Computed values

Ti5Nb [Cm]
functional: DFT (PBE)
computed bandgap energy: 0.0 eV